{"formula": "WTe", "sg": "P63/m", "case": "no spin", "xc": "r2SCAN+rVV10", "theoretical band gap [eV]": 0.00}
{"formula": "CaCrSi₂O₆", "sg": "C2/c, #15", "xc": "r2SCAN+U", "net magnetic moment [μB per atom]": 0.00}
{"formula": "Ta2SiO7", "sg": "C2", "xc": "PET-MAD, harmonic, on a structure that the potential relaxed and DFT didn't", "lowest optical phonon at Γ (negative if imaginary) by a learned potential [cm⁻¹]": 21, "highest phonon at Γ without the LO shift by a learned potential [cm⁻¹]": 1194, "lowest phonon among the waves that double the cell (negative if imaginary) by a learned potential [cm⁻¹]": 9, "most imaginary phonon (negative, or 0 if there is none) by a learned potential [cm⁻¹]": 0, "top of the phonon spectrum by a learned potential [cm⁻¹]": 1194, "mean phonon frequency by a learned potential [cm⁻¹]": 420}
{"formula": "V₅Ru₂Pt₃", "sg": "P4/mmm, #123", "xc": "DFT-r2SCAN", "volume [Å³ per atom]": 14.1}
{"formula": "ZnP₄", "sg": "P2₁/c, #14", "xc": "LAK", "formation energy [eV per atom]": -0.17}
{"formula": "SnS₃", "sg": "P2₁/m, #11", "xc": "DFT-HSE06", "theoretical band gap [eV]": 0.87}
{"formula": "NaCoC", "sg": "Cmce", "case": "double counting: fixed, kelvin: 600", "xc": "r2SCAN+DMFT at 600 K with a fixed double counting, paramagnetic", "paramagnet's gap by DMFT [eV]": 0.0, "mass enhancement by DMFT": 1.21}
{"formula": "Pb₃CdZn₂O₆(OH)₆", "sg": "P2₁/c, #14", "xc": "r2SCAN+rVV10", "bulk modulus [GPa]": 130}
{"formula": "Pd₃Ge₂O₅", "sg": "Pmn2₁, #31", "xc": "DFT-r2SCAN", "formation energy [eV per atom]": -1.05}
{"formula": "LuScVFe₃(101̄1) surface", "sg": "P6₃mc, #186", "xc": "DFT-r2SCAN", "surface energy [J/m²]": 1.95}
{"formula": "CaLaCo₂Ru₂", "sg": "Imm2, #44", "xc": "DFT-PBEsol", "formation energy [eV per atom]": 0.04}
{"formula": "ZnGeF₄", "sg": "P2₁, #4", "xc": "DFT-r2SCAN", "volume [Å³ per atom]": 13.8}
{"formula": "Pd13As2", "sg": "P-1", "xc": "DFT-r2SCAN", "formation energy [eV per atom]": -0.18}
{"formula": "SrCuAsF₇", "sg": "P2₁/m, #11", "xc": "DFT-r2SCAN", "theoretical band gap [eV]": 1.61}
{"formula": "Ba₄Sm₄Zn₂Ni₂Mn₂Fe₂O₂₁", "sg": "P4̄m2, #115", "xc": "DFT-r2SCAN", "largest altermagnetic splitting [eV]": 0.54, "mean altermagnetic splitting [eV]": 0.086, "lead of the best altermagnetic order over the best other [meV per magnetic atom]": 4.6}
{"formula": "Ga₂Si₂O₇", "sg": "C2/m, #12", "xc": "DFT-r2SCAN", "density [g/cm³]": 4.47, "energy above competing phases [meV/atom]": 60, "cohesive energy [eV/atom]": 5.71}